Computed values

With rev-vdW-DF2, we obtain for HF adsorbed on Al/Co-terminated CoAl(110) a F-H bond length within the adsorbate of 0.96 Å.
With PBEsol, we obtain for cubic Ca4Rh3H12 (Im-3m) (r2SCAN structure) a mean Fermi velocity of 8.18 ×10⁵ m/s.
Calculations on an O atom (bonded to 1 Si at 1.56 Å and 1 Hf at 2.01 Å with an angle of 126°; 0.1 Å into the amorphous HfO2 from the SiO2/HfO2 interface nearest the channel's upper face) in a stack of HfO2/SiO2 on Si(001) with HSE06 (remark: one small model of the interface) yield an intrinsic-atomic-orbital (IAO) charge of O (ground state) of -0.86 e.
With r²SCAN+rVV10, we obtain for the reaction [CH3O3S]* + Mo(CO)6 → [CH3O3S]Mo(CO)5* + CO at a full inhibitor layer of methanesulfonic acid (bound by MeSO3H → CH3SO3* + ½ H2; 5.9 per nm²), less one molecule per cell, on Mo(110) (clean surface) (1.54 nm² cell) (remark: not checked against measurements; the reference layer relaxed to a lower form) a transition-state energy (relative to the separated reactants) of 0.71 eV, an activation barrier (from the adsorbed state) of 1.18 eV, a reaction energy (from the separated reactants to the adsorbed products) of 0.28 eV and a reaction energy (from the separated reactants to the separated products) of 0.43 eV.
Calculations on the gas-phase dissociative electron attachment e⁻ + WF5(NHMe) → WF4(NHMe) + F⁻ with B2GP-PLYP-D3(BJ)//ωB97X-D3(BJ) (remark: not checked against measurements) yield a thermochemical threshold energy at 0 K of 1.11 eV.
With RPBE//rev-vdW-DF2, we obtain for the elementary step Si2* → 2Si* on the Ru(10-15) surface (remark: not checked against measurements; an adsorbate's atoms are at most weakly bonded to each other) a reaction energy (each species adsorbed separately) of -0.23 eV.
Calculations on the gas-phase dissociation BEtCl2 → BEtCl + Cl with r²SCAN-D4//ωB97X-D3(BJ) (remark: not checked against measurements) yield a bond dissociation energy at 0 K of 5.09 eV.
Calculations on a C atom (in C3H7O; bonded to H, O and 2 C) of reacted iPrOH (split into C3H7O (on Si) and H (on O)) on dried amorphous SiO2 substrate with exposed, strained silicon sites and 1.4 × 10¹⁴ free OH groups per cm² (coverage 0.69 per nm²) with HSE06 ΔSCF on r²SCAN+rVV10 geometries (remark: its lab check passed, but had no case like this; one small patch, and a learned potential made the glass; the surface is metastable, as it has a lower form; other products may be lower) yield a core-level C 1s binding energy (from the vacuum level of the adsorbate-free surface, calibrated to one measured line) of 292.63 eV.
With rev-vdW-DF2, we obtain for SiF2N(CH3)2* -> SiFN(CH3)2* + F* on RhSi(011) with the MnP structure, Si-terminated, in the b < a < c setting (remark: not checked against measurements) a reaction energy (each species adsorbed separately) of -0.09 eV.
With PBE0-D3(BJ)//ωB97X-D3(BJ), we obtain for the gas-phase dissociative ionization e⁻ + Et2S2 → CH3CHSSCH2CH3⁺ + H + 2 e⁻ (parent molecule: diethyl disulfide) (remark: not checked against measurements) a thermochemical threshold energy at 0 K of 10.29 eV.
With r²SCAN+rVV10, we obtain for P21/c ZrO2 with 6.25% of the cations replaced by Ga, charge-balanced by O vacancies at 1.56% site concentration (clamped to the polar phase's (001) plane at +1% biaxial strain, in its own lowest orientation, one quasi-random Zr30Ga2O63 cell) a mean Bader charge of Ga of 2.00 e, a mean Bader charge of Zr of 2.68 e and a mean Bader charge of O of -1.34 e.
With r²SCAN+rVV10, we obtain for an Al atom (in C2H5Al; bonded to C, and to 3 Si and 3 Co of the surface) of reacted AlEt3 (split into C2H5Al (on Co and Si) and 2 × C2H5 (on Si)) on bare CoSi2(111), ending in a Si-Co-Si trilayer (coverage 0.91 per nm²) (remark: other products may be lower) a bond length Al-C of 1.97 Å, a shortest bond length Al-Si (to the surface) of 2.54 Å, a longest bond length Al-Si (to the surface) of 2.55 Å, a shortest bond length Al-Co (to the surface) of 2.72 Å, a longest bond length Al-Co (to the surface) of 2.73 Å and a height above the adsorbate-free surface's top heavy atom of 1.2 Å.
Calculations on the initial uptake of HfCl4 after the inhibitor 2,2,6,6-tetramethyl-3,5-heptanedione (enol) (100 Pa; a full layer wherever it stays) on clean Cu(111) vs. amorphous SiO2 with 4.1 OH/nm² (precursor at 10 Pa) with transition-state theory on optB88-vdW//r²SCAN+rVV10 (no better than guessing on published processes) (remark: r2SCAN+rVV10 missed its lab check on sticking probabilities; first steps on ideal surfaces, not a film's selectivity; one patch of a glass that a learned potential made; the limits are for a further step that takes 1 s or no time; the slab has a lower form; this approach missed its lab check on selectivity; uptake on Cu(111) may be too high; uptake on SiO2 is rough) yield a lower limit of log10 of the uptake rate on Cu(111) over that on SiO2 (350 °C) of -8.7 and a upper limit of log10 of the uptake rate on Cu(111) over that on SiO2 (350 °C) of 1.9.
With r2SCAN, we obtain for a Ga atom (bonded to 4 O; 2.35 Å from the defect) at interstitial H (charge +1; as a hydroxyl; nearest metals Ga at 2.3 Å, In at 2.4 Å, Ga at 2.5 Å, Ga at 2.8 Å and In at 3.0 Å) in a-InGaZnO (In:Ga:Zn = 2:1:1) (remark: not checked against measurements; a learned potential made the glass; without the cell's charged background, about 0.2 eV higher per unit of positive charge; with the core hole its sign may differ) an initial-state Ga 1s binding-energy shift (relative to its element's mean in the defect-free film) of 0.21 eV and an initial-state Ga 1s binding-energy shift (relative to the same atom without the defect) of 0.35 eV.
With scalar-relativistic Hartree-Fock, we obtain for an isolated pair of neutral B and Hg atoms (lowest electronic state found, relative to the separate atoms) (remark: not checked against measurements) an interaction energy (1.1 Å apart) of 33.70 eV, an interaction energy (1.2 Å apart) of 22.28 eV, an interaction energy (1.3 Å apart) of 14.82 eV, an interaction energy (1.4 Å apart) of 9.905 eV, an interaction energy (1.5 Å apart) of 6.653 eV and an interaction energy (1.6 Å apart) of 4.523 eV.
Calculations on CH3CHCHCH adsorbate on PtSi(011) with Si termination, indexed with axes b < a < c with rev-vdW-DF2 yield a shortest bond from adsorbate C to surface Si of 1.86 Å and a longest C-C bond length within the adsorbate of 1.53 Å.
Calculations on the Al(CH3)I* fragmentation step giving AlI* + CH3* on a θ-CuAl2(001) slab terminated by Al with harmonic transition-state theory on r²SCAN+rVV10//rev-vdW-DF2 (remark: the same calculation in rev-vdW-DF2 missed its lab check on barriers) yield a log10 of the forward rate constant in s⁻¹ (200 °C) of 5.7, a log10 of the forward rate constant in s⁻¹ (300 °C) of 6.8, a log10 of the forward rate constant in s⁻¹ (400 °C) of 7.6 and a log10 of the backward rate constant in s⁻¹ (300 °C, per site at unit coverages) of 9.4.
With RPBE on rescaled rev-vdW-DF2 geometries, we obtain for Ni substituting for one Ta atom at a depth of 3.3 Å in Si-terminated TaSi2(10-12) (remark: the same calculation in rev-vdW-DF2 missed its lab check on pure metals) a substitution energy (Ni taken from ferromagnetic solid Ni, Ta returned to solid Ta) of 1.64 eV and a segregation energy (from the like site 4.2 Å deep, negative if this site is favored) of -0.63 eV.
With ωB97X-D3(BJ), we obtain for the product complex of the gas-phase reaction Hf(CH3)2Cp2 + SiF(OSiH3)3 → Hf(CH3)Cp2F + Si(CH3)(OSiH3)3 (singlet; second reactant: a molecular model of a fluoride; surface modeled: silica) a Hf-C distance (bond that the reaction breaks) of 4.51 Å, a Hf-C Mayer bond order (bond that the reaction breaks) of 0.00, a Si-F distance (bond that the reaction breaks) of 3.04 Å, a Si-F Mayer bond order (bond that the reaction breaks) of 0.00, a Hf-F distance (bond that the reaction forms) of 1.96 Å and a Hf-F Mayer bond order (bond that the reaction forms) of 0.80.
With rev-vdW-DF2//r²SCAN+rVV10, we obtain for SF6 on OH/H-terminated Si(100)-(2×1), one of each per dimer, with the OH groups all on one side of the dimer row (coverage 0.85 per nm², intact) (remark: not checked against measurements; at best metastable, as a reacted form is lower in r2SCAN+rVV10) an adsorption energy (negative if bound) of -0.19 eV.
Calculations on substitutional Ga on the N site (Ga_N) in freestanding monolayer h-BN with HSE06 (remark: such values missed their lab check) yield a transition level above valence band (+1/0) of 1.58 eV, a transition level relative to the vacuum level (+1/0) of -4.99 eV, a transition level above valence band (0/-1) of 4.62 eV and a transition level relative to the vacuum level (0/-1) of -1.95 eV.
With RPBE//r²SCAN+rVV10, we obtain for the reaction CuCl2* + pyridine(g) → CuCl2(py)* (py = pyridine) at the added Cu atom (originally bonded to 3 Cu) on adatom-bearing Cu(111) (1.37 nm² cell) (remark: not checked against measurements; a state may be metastable) a reaction energy of the ligand's uptake of 0.08 eV.
With r²SCAN on r²SCAN+rVV10 geometries, we obtain for a C atom (in C6H17N2OZr; bonded to 3 H and C; one of 2 alike) of the adsorbed product of the step O-Zr(NEtMe)3* + H2O → O-Zr(NEtMe)2(OH)* + HNEtMe (earlier: Zr(NEtMe)4 binds at O-H and loses NEtMe as HNEtMe) on amorphous InGaZnO4 bearing 6.9 OH groups per square nanometer (coverage 0.86 per nm²) (remark: one small patch, and a learned potential made the glass; the surface is metastable, as it has a lower form; the product may have lower forms) a Bader charge of C (ground state) of 0.01 e, a Bader charge of C (with the core hole, counting its charge) of -1.13 e, an adsorbate's gain of Bader electrons with the core hole (which overstates the charge transfer) of 0.13 and a range of the initial-state C 1s shifts over the like atoms (highest less lowest) of 0.29 eV.
Calculations on a Zn atom (bonded to 4 O; 3.79 Å from the defect) at an O vacancy holding one H (charge +1; as H on metal; the missing O was bonded to 2 In and 2 Zn; nearest metals Zn at 1.8 Å, Zn at 1.9 Å, In at 2.0 Å, In at 2.6 Å and In at 3.7 Å) in a-InGaZnO (In:Ga:Zn = 4:2:3) with HSE06 on r²SCAN geometries (remark: such values missed their lab check; a learned potential made the glass) yield a quadrupole coupling C_Q of ⁶⁷Zn of 34.9 MHz.